Computed values

1. MoCo2 (Fd-3m), +1.5% axial strain in the [001] direction: LAK average DOS within approximately ±0.2 eV of the Fermi level 0.659 states/eV per atom, spin polarisation in the vicinity of the Fermi level -31.15 %, maximum site-projected spin moment 1.931 μ_B